r2SCAN+rVV10 predicts that a free-standing (001) film of 6 cation layers cut from polar orthorhombic (Pca21) HfO2 (polar axis c, with 1 × (O replaced by NH) on each face per 26 Å² cell, faces named by its polarization as cut) (remark: not checked against measurements; the film left that phase as it relaxed, and what it became depends on the search) has a mean bond length in cation layer 1 (counted from the polarization's positive face) of 2.073 Å, a mean bond length in cation layer 2 (counted from the polarization's positive face) of 2.116 Å, a mean bond length in cation layer 3 (counted from the polarization's positive face) of 2.120 Å, a mean bond length in cation layer 4 (counted from the polarization's positive face) of 2.120 Å, a mean bond length in cation layer 5 (counted from the polarization's positive face) of 2.116 Å and a mean bond length in cation layer 6 (counted from the polarization's positive face) of 2.073 Å.
r2SCAN+rVV10 predicts that a free-standing (100) film of 8 cation layers cut from polar orthorhombic (Pca21) ZrO2 (polar axis c, with 2 H2O taken up on each face per 26 Å² cell) (remark: not checked against measurements) has a mean bond length in cation layer 1 (counted from the surface, mean of both faces) of 2.141 Å, a mean bond length in cation layer 2 (counted from the surface, mean of both faces) of 2.144 Å, a mean bond length in cation layer 3 (counted from the surface, mean of both faces) of 2.146 Å and a mean bond length in cation layer 4 (counted from the surface, mean of both faces) of 2.147 Å.
r2SCAN+rVV10 predicts that a free-standing (111) film of 6 cation layers cut from polar orthorhombic (Pca21) Hf0.5Zr0.5O2 (polar axis c, Hf and Zr in alternate planes, bare) (remark: not checked against measurements) has a mean bond length in cation layer 1 (counted from the polarization's positive face) of 2.109 Å, a mean bond length in cation layer 2 (counted from the polarization's positive face) of 2.129 Å, a mean bond length in cation layer 3 (counted from the polarization's positive face) of 2.131 Å, a mean bond length in cation layer 4 (counted from the polarization's positive face) of 2.130 Å, a mean bond length in cation layer 5 (counted from the polarization's positive face) of 2.132 Å and a mean bond length in cation layer 6 (counted from the polarization's positive face) of 2.115 Å.
r2SCAN+rVV10 predicts that a free-standing (100) film of 6 cation layers cut from brookite (Pbca) TiO2 (indexed on a 9.2 × 5.4 × 5.1 Å cell, with 1 H2O taken up on each face per 28 Å² cell) (remark: not checked against measurements) has a mean bond length in cation layer 1 (counted from the surface, mean of both faces) of 1.892 Å, a mean bond length in cation layer 2 (counted from the surface, mean of both faces) of 1.941 Å and a mean bond length in cation layer 3 (counted from the surface, mean of both faces) of 1.944 Å.
r2SCAN+rVV10 gives a free-standing wurtzite (P6_3mc) ZnO(0001) slab with 5 cation layers (bare, faces named by its polarization as cut) (remark: not checked against measurements; the film left that phase as it relaxed, and what it became depends on the search) a mean bond length in cation layer 1 (counted from the polarization's positive face) of 1.873 Å, a mean bond length in cation layer 2 (counted from the polarization's positive face) of 1.874 Å, a mean bond length in cation layer 3 (counted from the polarization's positive face) of 1.875 Å, a mean bond length in cation layer 4 (counted from the polarization's positive face) of 1.874 Å and a mean bond length in cation layer 5 (counted from the polarization's positive face) of 1.873 Å.
r2SCAN+rVV10 predicts that a free-standing (10-10) film of 2 cation layers cut from wurtzite (P63mc) GaN (bare) (remark: not checked against measurements; the film left that phase as it relaxed, and what it became depends on the search) has a mean bond length in cation layer 1 (counted from the surface, mean of both faces) of 1.866 Å.
r2SCAN+rVV10 predicts that a freestanding corundum-type Al2O3 (α phase, R-3c) nanosheet with (0001) faces and a thickness of 5 cation layers (indices in the a, b, c = 4.8, 4.8, 13.0 Å setting, adsorbate-free) (remark: not checked against measurements) has a mean bond length in cation layer 1 (counted from the surface, mean of both faces) of 1.798 Å, a mean bond length in cation layer 2 (counted from the surface, mean of both faces) of 1.900 Å and a mean bond length in cation layer 3 (counted from the surface, mean of both faces) of 1.906 Å.